First-principles data

| Compound | Symmetry | Functional | Remark | Alloy formation enthalpy from the Fm-3m parent compounds PdAl2 and PdIn2 [meV/atom] |
|---|---|---|---|---|
| Pd4Al3In5 | P-43m | TPSS | doubtful: it includes the strain energy of another functional's geometry | 57.07 |